Calculated properties

- indium gallium oxide (amorphous, 2 In per 1 Ga), O atom (bonded to 4 In at 2.11 to 2.26 Å), defect-free, quenched sample 8: DFT-r2SCAN (remark: such values missed their lab check; a learned potential made the glass) quadrupole coupling C_Q of ¹⁷O -2.45 MHz, field-gradient asymmetry η 0.72